{"compound": "ordered Cd0.5Zn0.5Br2", "system": "atomically thin sheet, fixed CdZnCl4 cell", "method": "PBEsol+D3(BJ)", "valence band maximum below the vacuum level [eV]": 6.46}
{"compound": "Ti3Co3GeSi2", "space_group": "P-62m, hexagonal", "system": "under 12 GPa", "method": "PBEsol", "lattice parameter along the a axis [angstrom]": 5.866, "lattice constant c [angstrom]": 3.671, "density [g/cm3]": 6.820, "mean nearest-neighbour (NN) spacing [angstrom]": 2.352}
{"compound": "rock-salt sodium bromide", "space_group": "Fm-3m, cubic", "method": "LDA", "calculated direct band gap [eV]": 3.841, "expt.": "band gap 7.5 eV (rock-salt, approximate)"}
{"compound": "zinc tin oxide ZnSn3O4", "space_group": "P4mm, tetragonal", "system": "under 1.5 GPa", "method": "HSE06@PBE", "calculated direct band gap [eV]": 2.233}